We ran PET-OMat-S (machine-learned potential) on trigonal LaAgCdP$_2$ in P3m1, No. 156 and found that its Voigt–Reuss–Hill shear modulus is 34.74 GPa, its VRH Young's modulus is 89.65 GPa, its single-crystal elastic constant C11 is 134.9 GPa, its single-crystal elastic constant C12 is 42.53 GPa, its single-crystal elastic constant C13 is 43.31 GPa and its single-crystal elastic constant C33 is 114.8 GPa.